Formula & Space group & Case & Theory & N(E) within ~0.4 eV of E$_{F}$ [states/eV per atom] \\
\hline
intermetallic Ba$_{6}$Pt$_{2}$PdAu & No. 146 & neutral antisite Pd on the Pt sublattice (Pd$_{Pt}$) (site 1 of 2), 30-atom cell & r²SCAN & 0.600 \\
Ba2Sr2Pd & P4/mmm & neutral N interstitial, 30-atom cell & HSE06 & 0.640 \\